DFT results

r²SCAN predicts that the (101) surface of HfCoGa2 intermetallic (space group I4mm) (non-spin-polarized) has a surface formation energy of 1.97 J/m2.
r²SCAN predicts that K2S2O7 (space group C2/c) has a G of 13 GPa and an elastic modulus (E) of 33 GPa.
G₀W₀@r²SCAN gives AgBC4N4 (space group P-43m) an offset of the lowest direct bandgap above the fundamental bandgap in one-shot GW before excitonic corrections of 0.07 eV.
r²SCAN predicts that CrB-type YGe has a volume per atom of 22.8 Å^3/atom.